compound  symmetry  method  remark  total magnetic moment per atom [μB/atom]
LiSrMgGaS4  I-4  DFT-r2SCAN  -  0.00
K3Ta2O7  I4/mmm  DFT-r2SCAN  the magnetic order is undecided  0.08